Calculated properties

Within GLLB-SC, wurtzite-derived ZnSiN<sub>2</sub> is found to have an electron effective mass m* of 0.34 m₀.

Ca<sub>4</sub>Ti<sub>3</sub>O<sub>10</sub> [I4/mmm] was studied in TPSSh, where its calculated energy band gap equals 2.82 eV.